Calculated properties

## Ga$_{3}$AlSb$_{4}$ (Amm2)
DFT-PBE results
remark: doubtful: it includes the strain energy of another functional's geometry
formation enthalpy: -0.16 eV atom⁻¹

## BaSrMnWO₆ (R3̄m, rhombohedral), SL with (m, n) = (2, 2)
DFT-PBEsol results
formation enthalpy: -2.52 eV atom⁻¹

## Ca$_{2}$AsH (P4/mmm)
MACE-MPA-0 (machine-learned potential) results
formation enthalpy: -0.93 eV atom⁻¹

## CrFeCN (P3m1), periodic 4/4 multilayer
DFT-PBE results
formation enthalpy: 0.07 eV atom⁻¹

## PtSe$_{2}$, freestanding sheet
PBE+D3(BJ) results
formation enthalpy: -0.22 eV atom⁻¹

## Ta$_{3}$Ti$_{3}$BSi$_{2}$ (P31m), periodic 2/2 multilayer
DFT (LDA) results
remark: doubtful: it includes the strain energy of another functional's geometry
formation enthalpy: -0.60 eV atom⁻¹

## InGaSb2 (C222)
DFT (r2SCAN) results
formation enthalpy: 0.02 eV atom⁻¹

## Ti2MoWCN (Imm2), 1 + 1 superlattice
DFT (r2SCAN) results
formation enthalpy: -0.67 eV atom⁻¹